DFT results

Within HSE06 (partly with r2SCAN force constants) + T-matrix and Boltzmann transport, N on O's site in wurtzite ZnO (P63mc) (neutral, 1 unpaired electron, 1e20 defects/cm³, averaged over directions) (remark: the same calculation in r2SCAN missed its lab check; leaves out scattering by the defect's spin or reorientation; the change in the bonds probably reaches beyond the atoms calculated) is found to have a lattice thermal conductivity at 300 K (with only the defect's mass change) of 54.1 W/(m K) and a lattice thermal conductivity at 300 K (with only the defect's force-constant change) of 36.7 W/(m K).

Within PBEsol (partly with r2SCAN force constants) + T-matrix and Boltzmann transport, a substitutional Cu impurity at the Ga site (Cu_Ga) in α-Ga₂O₃ (neutral, 2 unpaired electrons, 1e20 defects/cm³, averaged over directions) (remark: the same calculation in r2SCAN missed its lab check; leaves out scattering by the defect's spin or reorientation) is found to have a lattice thermal conductivity at 300 K (free paths limited by boundaries to 20 nm) of 5.65 W/(m K), a lattice thermal conductivity at 300 K (free paths limited by boundaries to 100 nm) of 8.70 W/(m K) and a lattice thermal conductivity at 300 K (free paths limited by boundaries to 1000 nm) of 12.7 W/(m K).

A substitutional N impurity at the O site (N_O) in monoclinic HfO₂ (threefold O site, charge +4, 1 unpaired electron, N relaxed off the site, like an interstitial beside a vacancy, no free-carrier scattering, 1e20 defects/cm³, averaged over directions) was studied in r2SCAN + T-matrix and Boltzmann transport (remark: this method missed its lab check on dopants that give free carriers; the defect's scattering is probably a little low; leaves out scattering by the defect's spin or reorientation; the host's anharmonic force constants fit less well than usual), where its lattice thermal conductivity at 300 K (free paths limited by boundaries to 20 nm) equals 4.25 W/(m K), its lattice thermal conductivity at 300 K (free paths limited by boundaries to 100 nm) equals 6.16 W/(m K) and its lattice thermal conductivity at 300 K (free paths limited by boundaries to 1000 nm) equals 8.42 W/(m K).

A substitutional Nb impurity at the Ga site (Nb_Ga) in ZnInGaO₄ (R3m, #160) (ordered model, charge +2, no free-carrier scattering, 1e20 defects/cm³) was studied in PBEsol (partly with r2SCAN force constants) + T-matrix and Boltzmann transport (remark: the same calculation in r2SCAN missed its lab check on dopants that give free carriers; the defect's scattering is probably a little low; the real, disordered material conducts heat much less well), where its lattice thermal conductivity at 300 K (along c) equals 15.7 W/(m K).

Within PBEsol (partly with r2SCAN force constants) + T-matrix and Boltzmann transport, Re on Si's site in 3C-SiC (F-43m) (charge +1, 2 unpaired electrons, no free-carrier scattering) (remark: the same calculation in r2SCAN missed its lab check on dopants that give free carriers; the defect's scattering is probably a little low; leaves out scattering by the defect's spin or reorientation) is found to have a lattice thermal conductivity at 300 K (1e17 defects/cm³) of 477 W/(m K), a lattice thermal conductivity at 300 K (1e18 defects/cm³) of 446 W/(m K), a lattice thermal conductivity at 300 K (1e19 defects/cm³) of 344 W/(m K) and a lattice thermal conductivity at 300 K (1e20 defects/cm³) of 157 W/(m K).

Within HSE06 (partly with r2SCAN force constants) + T-matrix and Boltzmann transport, a substitutional Ti impurity at the Al site (Ti_Al) in wurtzite AlN (P6₃mc, #186) (neutral, 1 unpaired electron, averaged over directions) (remark: the same calculation in r2SCAN missed its lab check; leaves out scattering by the defect's spin or reorientation) is found to have a lattice thermal conductivity at 300 K (1e20 defects/cm³) of 162 W/(m K) and a lattice thermal conductivity at 300 K (1e21 defects/cm³) of 58.8 W/(m K).

A substitutional Se atom (Se_C) in diamond (C) (charge +1, 1 unpaired electron, no free-carrier scattering, 1e20 defects/cm³) was studied in r2SCAN + T-matrix and Boltzmann transport (remark: this method missed its lab check on dopants that give free carriers; leaves out scattering by the defect's spin or reorientation), where its lattice thermal conductivity at 300 K (with only the defect's mass change) equals 587 W/(m K) and its lattice thermal conductivity at 300 K (with only the defect's force-constant change) equals 503 W/(m K).

Within r2SCAN + T-matrix and Boltzmann transport, a P interstitial (Pᵢ) in bixbyite In₂O₃ (Ia3̄, #206) (charge +5, no free-carrier scattering) (remark: this method missed its lab check on dopants that give free carriers; the defect's scattering is probably a little low; rough, as it's largely extrapolated to long waves; rough, as an atom is too loosely held to be harmonic) is found to have a lattice thermal conductivity at 300 K (1e21 defects/cm³) of 2.18 W/(m K).

Within r2SCAN + T-matrix and Boltzmann transport, a substitutional Cl atom (Cl_Si) in diamond cubic Si (Fd3̄m, #227) (charge +2, 1 unpaired electron, no free-carrier scattering, 1e20 defects/cm³) (remark: this method missed its lab check on dopants that give free carriers; leaves out scattering by the defect's spin or reorientation; rough, as an atom is too loosely held to be harmonic; its structure depends on the supercell's size) is found to have a lattice thermal conductivity at 300 K (free paths limited by boundaries to 20 nm) of 12.6 W/(m K), a lattice thermal conductivity at 300 K (free paths limited by boundaries to 100 nm) of 22.6 W/(m K) and a lattice thermal conductivity at 300 K (free paths limited by boundaries to 1000 nm) of 30.9 W/(m K).

Within r2SCAN + T-matrix and Boltzmann transport, a P interstitial (Pᵢ) in β-Si₃N₄ (charge +2, 1 unpaired electron, no free-carrier scattering, 1e20 defects/cm³, averaged over directions) (remark: this method missed its lab check on dopants that give free carriers; the defect's scattering is probably a little low; leaves out scattering by the defect's spin or reorientation; this method makes the pure crystal's conductivity far too high) is found to have a lattice thermal conductivity at 300 K (free paths limited by boundaries to 20 nm) of 18.9 W/(m K), a lattice thermal conductivity at 300 K (free paths limited by boundaries to 100 nm) of 38.4 W/(m K) and a lattice thermal conductivity at 300 K (free paths limited by boundaries to 1000 nm) of 67.2 W/(m K).

A substitutional F impurity at the Te site (F_Te) in cubic ZnTe (charge +1, F relaxed off the site, no free-carrier scattering, 1e20 defects/cm³) was studied in r2SCAN + T-matrix and Boltzmann transport (remark: this method missed its lab check on dopants that give free carriers), where its lattice thermal conductivity at 300 K (with only the defect's mass change) equals 14.9 W/(m K).

A substitutional B impurity at the Se site (B_Se) in cubic ZnSe (charge -1, 2 unpaired electrons, no free-carrier scattering, 1e20 defects/cm³) was studied in PBEsol (partly with r2SCAN force constants) + T-matrix and Boltzmann transport (remark: the same calculation in r2SCAN missed its lab check on dopants that give free carriers; leaves out scattering by the defect's spin or reorientation; from a small supercell, whose images affect the defect strongly), where its lattice thermal conductivity at 300 K (with only the defect's mass change) equals 16.6 W/(m K).

A substitutional Ni impurity at the Ga site (Ni_Ga) in cubic GaAs (neutral, 3 unpaired electrons) was studied in r2SCAN + T-matrix and Boltzmann transport (remark: this method missed its lab check; leaves out scattering by the defect's spin or reorientation), where its lattice thermal conductivity at 300 K (1e17 defects/cm³) equals 42.6 W/(m K), its lattice thermal conductivity at 300 K (1e18 defects/cm³) equals 42.5 W/(m K), its lattice thermal conductivity at 300 K (1e19 defects/cm³) equals 41.7 W/(m K), its lattice thermal conductivity at 300 K (1e20 defects/cm³) equals 36.1 W/(m K) and its lattice thermal conductivity at 300 K (1e21 defects/cm³) equals 19.9 W/(m K).

Within r2SCAN + T-matrix and Boltzmann transport, a C interstitial (Cᵢ) in zinc-blende GeSi (ordered model, charge +1, 1 unpaired electron, no free-carrier scattering) (remark: this method missed its lab check on dopants that give free carriers; leaves out scattering by the defect's spin or reorientation; the real, disordered material conducts heat much less well) is found to have a lattice thermal conductivity at 300 K (1e17 defects/cm³) of 127 W/(m K), a lattice thermal conductivity at 300 K (1e18 defects/cm³) of 121 W/(m K), a lattice thermal conductivity at 300 K (1e19 defects/cm³) of 92.6 W/(m K), a lattice thermal conductivity at 300 K (1e20 defects/cm³) of 45.8 W/(m K) and a lattice thermal conductivity at 300 K (1e21 defects/cm³) of 17.0 W/(m K).

A substitutional Fe impurity at the Zr site (Fe_Zr) in monoclinic ZrO₂ (P2₁/c, #14) (charge -1, 5 unpaired electrons, no free-carrier scattering, 1e20 defects/cm³, axes a < b < c) was studied in PBEsol (partly with r2SCAN force constants) + T-matrix and Boltzmann transport (remark: the same calculation in r2SCAN missed its lab check on dopants that give free carriers; the defect's scattering is probably a little low; leaves out scattering by the defect's spin or reorientation; the host's anharmonic force constants fit less well than usual), where its lattice thermal conductivity at 300 K (along a) equals 9.03 W/(m K), its lattice thermal conductivity at 300 K (along b) equals 10.6 W/(m K) and its lattice thermal conductivity at 300 K (perpendicular to a and b) equals 8.16 W/(m K).

S on O's site in alpha-Al2O3 (R-3c) (charge +4, S relaxed off the site, like an interstitial beside a vacancy, no free-carrier scattering, averaged over directions) was studied in HSE06 (partly with r2SCAN force constants) + T-matrix and Boltzmann transport (remark: the same calculation in r2SCAN missed its lab check on dopants that give free carriers; the defect's scattering is probably a little low), where its lattice thermal conductivity at 300 K (1e17 defects/cm³) equals 37.3 W/(m K), its lattice thermal conductivity at 300 K (1e18 defects/cm³) equals 37.0 W/(m K), its lattice thermal conductivity at 300 K (1e19 defects/cm³) equals 34.5 W/(m K), its lattice thermal conductivity at 300 K (1e20 defects/cm³) equals 23.1 W/(m K) and its lattice thermal conductivity at 300 K (1e21 defects/cm³) equals 9.63 W/(m K).

An As interstitial (Asᵢ) in zinc-blende GaP (F4̄3m, #216) (charge -1, no free-carrier scattering) was studied in PBEsol (partly with r2SCAN force constants) + T-matrix and Boltzmann transport (remark: the same calculation in r2SCAN missed its lab check on dopants that give free carriers; the defect's scattering is probably a little low; from a small supercell, whose images affect the defect strongly), where its lattice thermal conductivity at 300 K (1e17 defects/cm³) equals 94.9 W/(m K), its lattice thermal conductivity at 300 K (1e18 defects/cm³) equals 81.9 W/(m K), its lattice thermal conductivity at 300 K (1e19 defects/cm³) equals 48.7 W/(m K) and its lattice thermal conductivity at 300 K (1e20 defects/cm³) equals 20.9 W/(m K).